Simulation summary

crystal  case  functional  remark  energy of the segregated solute minus that of the solute on a substitutional site in bulk Rh [eV]
W at the Σ5 symmetric tilt grain boundary on the (310) plane with [001] tilt axis in fcc Rh  on a Rh site at a distance of 2.9 Å from the grain boundary plane, 1 solute atom per 0.91 nm² of boundary  r²SCAN  this method missed its lab check  0.05